Simulation summary

Q: What does transition-state theory on rev-vdW-DF2//r2SCAN+rVV10 give for the etch step (*O)3Si(OH) + HF(g) → (*O)2SiF(OH) + *OH (HF breaking the Si-O back bond, with a neighbouring group of the surface as the proton's relay) on hydroxylated (101) surface of α-cristobalite SiO2 with 4.9 single silanol groups nm⁻² (1.63 nm² surface cell) (remark: r2SCAN+rVV10 missed its lab check on barriers; a lower path may exist)?
A: The log10 of the rate of crossing the barrier in s⁻¹ (from the gas at 1 Torr, per free site, 25 °C) is -22.3, the log10 of the rate of crossing the barrier in s⁻¹ (from the gas at 1 Torr, per free site, 250 °C) is -12.0, the log10 of the rate of crossing the barrier in s⁻¹ (from the gas at 1 Torr, per free site, 600 °C) is -6.5, the log10 of the rate constant of crossing the barrier in s⁻¹ (from the adsorbed state, 25 °C) is -22.2, the log10 of the rate constant of crossing the barrier in s⁻¹ (from the adsorbed state, 250 °C) is -7.5 and the log10 of the rate constant of crossing the barrier in s⁻¹ (from the adsorbed state, 600 °C) is 0.2.

Q: What does transition-state theory on rev-vdW-DF2//r2SCAN+rVV10 give for the etch step (*Si)Si(OH)3 + HCl(g) → *SiH + SiCl(OH)3(g) (HCl breaking the last Si-Si back bond) on H-terminated Si(111) (one H per surface Si atom) (1.15 nm² surface cell) (remark: r2SCAN+rVV10 missed its lab check on barriers)?
A: The log10 of the rate of crossing the barrier in s⁻¹ (from the gas at 1 Torr, per free site, 25 °C) is -12.3, the log10 of the rate of crossing the barrier in s⁻¹ (from the gas at 1 Torr, per free site, 250 °C) is -6.3, the log10 of the rate of crossing the barrier in s⁻¹ (from the gas at 1 Torr, per free site, 600 °C) is -3.1, the log10 of the rate constant of crossing the barrier in s⁻¹ (from the adsorbed state, 25 °C) is -8.3, the log10 of the rate constant of crossing the barrier in s⁻¹ (from the adsorbed state, 250 °C) is 0.1 and the log10 of the rate constant of crossing the barrier in s⁻¹ (from the adsorbed state, 600 °C) is 4.5.